formula; symmetry; case; experiment; theory; result
TaMoAuAl5; Pmm2, #25; +1% biaxial strain in the (100) plane, other dimensions held; -; DFT (PBEsol); "mean density of states in a window of roughly ±0.2 eV centred on EF 0.305 states/eV per atom; elastic strain energy 3.152 meV atom⁻¹; average in-plane stress (σxx + σyy)/2 (tensile > 0) 3.193 GPa"
TaCo2Al5; I4/mmm; at 6 GPa; -; WC; mean density of states in a window of roughly ±0.2 eV centred on EF 0.188 states/eV per atom
NiMgAs; F-43m; on the lattice of NiZnAs; -; r2SCAN meta-GGA; "mean density of states in a window of roughly ±0.2 eV centred on EF 0.480 states/eV per atom; mean magnitude of the group velocity on the Fermi surface 6.228 10⁵ m/s; shear modulus (VRH average) 52.21 GPa; VRH Young's modulus 138.9 GPa; elastic tensor component C11 203.1 GPa; elastic tensor component C12 103.0 GPa"
Nb6AlSn; Pm-3, #200; -; -; HSE06 hybrid DFT; mean density of states in a window of roughly ±0.2 eV centred on EF 0.829 states/eV per atom
Zr2Mo2CrC5; R3m, #160; +2% uniaxial strain along [0001]; -; DFT (PBEsol); "mean density of states in a window of roughly ±0.2 eV centred on EF 0.358 states/eV per atom; spin polarization near the Fermi level 14.23 %; largest single-site spin moment (m_max) 1.667 μB; elastic strain energy 4.370 meV atom⁻¹; uniaxial stress σ (positive in tension) 6.697 GPa"
MgY; Pm-3m; on the lattice of MgLa; -; MS-B86bl; "mean density of states in a window of roughly ±0.2 eV centred on EF 1.198 states/eV per atom; mean magnitude of the group velocity on the Fermi surface 3.504 10⁵ m/s"
LuIrSi3; I4mm, #107; -; -; optB88-vdW; mean density of states in a window of roughly ±0.2 eV centred on EF 0.274 states/eV per atom
V2W2Mo3; C2/m; -; -; HSE06 hybrid DFT; mean density of states in a window of roughly ±0.2 eV centred on EF 0.379 states/eV per atom
bcc Fe; Im-3m, #229; -2.4% uniaxial strain along [111]; unstrained Fe (Im-3m): ordered moment 2.2 μB (for Fe, polarized neutron diffraction), magnetic anisotropy constant 0.05 MJ/m³; DFT-LDA; "mean density of states in a window of roughly ±0.2 eV centred on EF 0.984 states/eV per atom; mean magnitude of the group velocity on the Fermi surface 4.271 10⁵ m/s; spin polarization near the Fermi level 35.06 %; largest single-site spin moment (m_max) 1.999 μB; magnetocrystalline anisotropy energy (positive for an easy axis) -0.015 meV atom⁻¹; magnetocrystalline anisotropy constant K (K > 0 for an easy axis) -0.229 MJ/m³"
Fe3Co4Pd3; P3m1, #156; -; -; r2SCAN meta-GGA; "mean density of states in a window of roughly ±0.2 eV centred on EF 0.689 states/eV per atom; spin polarization near the Fermi level -62.24 %; largest single-site spin moment (m_max) 3.036 μB"
Ti5FeZn4; P4/mmm, #123; -; -; DFT-LDA; "mean density of states in a window of roughly ±0.2 eV centred on EF 0.735 states/eV per atom; shear modulus (VRH average) 37.27 GPa; VRH Young's modulus 103.2 GPa; elastic tensor component C11 192.7 GPa; elastic tensor component C12 124.5 GPa; elastic tensor component C13 140.7 GPa"
Nb2MnIn; P4/mmm, #123; -; -; r2SCAN meta-GGA; "mean density of states in a window of roughly ±0.2 eV centred on EF 0.674 states/eV per atom; mean magnitude of the group velocity on the Fermi surface 4.020 10⁵ m/s"
Nb6AgHg3; Amm2, #38; -; -; r2SCAN meta-GGA; "mean density of states in a window of roughly ±0.2 eV centred on EF 0.523 states/eV per atom; shear modulus (VRH average) 47.09 GPa; VRH Young's modulus 126.3 GPa; Poisson's ratio (Hill) 0.341; longitudinal wave velocity of the polycrystalline aggregate 4.176 km/s; polycrystalline transverse sound velocity 2.050 km/s"
Mg2CdY3Cu3; Amm2, #38; -; -; DFT-LDA; mean density of states in a window of roughly ±0.2 eV centred on EF 0.818 states/eV per atom
trigonal BaSi2; P-3m1; -1% uniaxial strain along [1-100]; -; DFT-LDA; "mean density of states in a window of roughly ±0.2 eV centred on EF 0.354 states/eV per atom; mean magnitude of the group velocity on the Fermi surface 6.036 10⁵ m/s; elastic strain energy 0.684 meV atom⁻¹; uniaxial stress σ (positive in tension) -0.925 GPa"
SrPdAs; P-6m2, #187; on the lattice of BaPdAs; -; r2SCAN meta-GGA; "mean density of states in a window of roughly ±0.2 eV centred on EF 0.452 states/eV per atom; mean magnitude of the group velocity on the Fermi surface 6.318 10⁵ m/s; shear modulus (VRH average) 23.61 GPa; VRH Young's modulus 60.67 GPa; elastic tensor component C11 106.7 GPa; elastic tensor component C12 54.48 GPa"
C15 ScNi2; -; -1% uniaxial strain along [001]; -; r2SCAN meta-GGA; "mean density of states in a window of roughly ±0.2 eV centred on EF 0.681 states/eV per atom; elastic strain energy 0.552 meV atom⁻¹; uniaxial stress σ (positive in tension) -1.340 GPa"
MgLa2CoAu; P4/mmm; -; -; AM05; mean density of states in a window of roughly ±0.2 eV centred on EF 0.610 states/eV per atom
BaNiIrSi2; I-4m2, #119; on the lattice of BaPtIrSi2; -; r2SCAN meta-GGA; mean density of states in a window of roughly ±0.2 eV centred on EF 0.529 states/eV per atom
FeRuPt4Ni4; P4mm, #99; -; -; DFT-LDA; "mean density of states in a window of roughly ±0.2 eV centred on EF 1.477 states/eV per atom; spin polarization near the Fermi level -32.46 %; largest single-site spin moment (m_max) 2.682 μB"
PtGe; P63/mmc, #194; -; -; DFT (PBEsol); mean density of states in a window of roughly ±0.2 eV centred on EF 0.436 states/eV per atom
BaMgCu; P4/nmm; -; -; DFT-LDA; mean density of states in a window of roughly ±0.2 eV centred on EF 0.733 states/eV per atom
Ta3Mo4; R3m, #160; -; -; DFT (PBEsol); mean density of states in a window of roughly ±0.2 eV centred on EF 0.514 states/eV per atom
Rh8Cu; I4/mmm, #139; at 8 GPa; -; MS2; mean density of states in a window of roughly ±0.2 eV centred on EF 1.518 states/eV per atom
NiAgPd2Au2; P3m1, #156; on the lattice of NiAgPd2In2; -; HSE06 hybrid DFT; "mean density of states in a window of roughly ±0.2 eV centred on EF 0.202 states/eV per atom; spin polarization near the Fermi level -0.59 %; largest single-site spin moment (m_max) 1.025 μB"
Cs3In3As2; R-3m; -; -; r2SCAN meta-GGA; mean density of states in a window of roughly ±0.2 eV centred on EF 1.151 states/eV per atom
Rh5Al3; Cmmm, #65; -; -; r2SCAN meta-GGA; mean density of states in a window of roughly ±0.2 eV centred on EF 0.534 states/eV per atom
Ba3Ga4Ge2; C2/m, #12; on the lattice of Ba3Ga4Si2; -; r2SCAN meta-GGA; mean density of states in a window of roughly ±0.2 eV centred on EF 0.391 states/eV per atom
Hf3Rh; Cmcm, #63; -; -; DFT-LDA; mean density of states in a window of roughly ±0.2 eV centred on EF 0.881 states/eV per atom
Sc4TiCd5; P4/mmm, #123; +1% biaxial strain in the (110) plane; -; DFT (PBEsol); "mean density of states in a window of roughly ±0.2 eV centred on EF 1.100 states/eV per atom; spin polarization near the Fermi level -2.65 %; largest single-site spin moment (m_max) 0.402 μB; elastic strain energy 2.077 meV atom⁻¹; average in-plane stress (σxx + σyy)/2 (tensile > 0) 1.596 GPa"
MoFe2B4; Immm, #71; -; -; DFT (PBEsol); "mean density of states in a window of roughly ±0.2 eV centred on EF 0.534 states/eV per atom; spin polarization near the Fermi level -61.95 %; largest single-site spin moment (m_max) 0.716 μB"
Ca2RhZnO6; C2/m, #12; -; -; WC; "mean density of states in a window of roughly ±0.2 eV centred on EF 0.395 states/eV per atom; spin polarization near the Fermi level -10.78 %; largest single-site spin moment (m_max) 1.127 μB"